First-principles data

tetragonal Rb2CoF4 in I4/mmm, +1% uniaxial strain along [110] by PET-OMat-S (machine-learned potential) -> E(ε) − E(0) 0.322 meV per atom, uniaxial stress (tension positive) 0.582 GPa
orthorhombic Co2S in Cmcm, +1.5% shear strain between [001] and [100] by LDA -> average DOS within approximately ±0.2 eV of the Fermi level 0.971 states/eV per atom
trigonal In3AlN3Sb in P3m1 by PET-OMat-S (machine-learned potential) -> softest optical mode frequency at q = 0 (negative if unstable) 31.91 cm-1
rhombohedral Na5InF8 in R-3m, started as R-3m by PBEsol -> median energy of optical excitations 12.73 eV
orthorhombic La2AgAuSn4 in Amm2 by PBEsol -> average DOS within approximately ±0.2 eV of the Fermi level 0.438 states/eV per atom
orthorhombic H4Hg2As2BrCl in Pmm2 by rev-vdW-DF2 -> calculated smallest direct gap 1.709 eV
tetragonal Ca2ScPt7P3 in I-4m2 by SG4 -> average DOS within approximately ±0.4 eV of the Fermi level 0.305 states/eV per atom
tetragonal RbHg4Bi3 in P4/mmm by SevenNet-l3i5 (machine-learned potential) -> mean atomic volume 34.7 Å3/atom
AuCdSb in P213 by PBEsol -> average DOS within approximately ±0.4 eV of the Fermi level 0.416 states/eV per atom
trigonal AgCuBrI in P3m1 by TM (remark: doubtful: it includes the strain energy of another functional's geometry) -> formation energy -0.23 eV/atom
rhombohedral USn in R-3m, +1.6% uniaxial strain along [0001] by HSE06 (remark: doubtful: it relaxed to a cell whose proportions differ from the given one's by over 8%) -> net magnetization 1.08 μB/atom
hexagonal Zr3Ir2PdAl3 in P-62m, on the lattice of Zr3Co2PdAl3 by HSE06 -> average DOS within approximately ±0.2 eV of the Fermi level 0.294 states/eV per atom
orthorhombic Mg3VO4 in Cmmm by WC -> maximum site-projected spin moment 2.222 μ_B
orthorhombic Y2ScIrAl3Sn2 in Amm2 by HSE06 -> calculated band gap 0.00 eV
tetragonal LuScH4F2 in I4/mmm, on the lattice of LuAlH4F2 by HSE12s -> calculated band gap 3.51 eV
monoclinic Sr2Zn2InGa5 in C2 by GAM -> formation energy -0.14 eV/atom
TaP in I41md by RPA@r2SCAN -> formation energy -1.02 eV/atom
monoclinic Au2CuIn4 in C2/m, at 1 GPa by PBEsol -> unit-cell edge length a 12.41 Å, lattice constant b 4.302 Å, lattice parameter c 5.624 Å, volumetric mass density 10.71 g/cc, mean distance to the closest neighbouring atom 2.657 Å
tetragonal FeRhPd2 in P4/mmm by r²SCAN -> mean atomic volume 14.1 Å3/atom
Cd2Al3GaS8 in C2 by SCAN -> me* 0.27 m0
LaYSn2Sb2O12 in P31m, +2.25% biaxial strain in the (0001) plane by TPSS -> me* 0.49 m0
tetragonal TiFePd2 in I4/mmm by HSE06 -> average DOS within approximately ±0.2 eV of the Fermi level 0.435 states/eV per atom, spin polarization near the Fermi level -20.36 %, maximum site-projected spin moment 3.423 μ_B
cubic Ru3GaC in Pm-3m, on the lattice of Co3GaC by BLYP -> average DOS within approximately ±0.2 eV of the Fermi level 0.783 states/eV per atom
VCo2Pb in Fm-3m by HSE06 (remark: doubtful: the cell isn't fully relaxed; without LO-TO splitting) -> top zone-centre optical mode 204 cm-1
Ni5B2 in Cmmm by PBEsol (remark: without LO-TO splitting) -> top zone-centre optical mode 653 cm-1
Tl2CdPbS4 in P42/mcm by SevenNet-0 (machine-learned potential) -> mean atomic volume 26.0 Å3/atom
tetragonal CS2 in P42/mnm, at 2 GPa by HSE06+D3 (remark: doubtful) -> hole effective mass (harmonic mean over directions) 0.762 m0
cubic NaBa2O6Br in Fm-3m by rSCAN -> me* 0.52 m0
rhombohedral MoTiCSi in R3m by PET-MAD-S 1.6 (machine-learned potential) -> formation energy -0.52 eV/atom
CaIrPb2 in Cmcm, +2% biaxial strain in the (001) plane by HSE06 -> average DOS within approximately ±0.2 eV of the Fermi level 0.410 states/eV per atom, E(ε) − E(0) 4.586 meV per atom, average of the two in-plane principal stresses (tension taken as positive) 1.612 GPa
monoclinic Li2MgY3S6 in C2/m by PBEsol -> softest optical mode frequency at q = 0 (negative if unstable) 103.7 cm-1
rhombohedral Zr6Zn7 in R-3m by HSE06 -> formation energy -0.25 eV/atom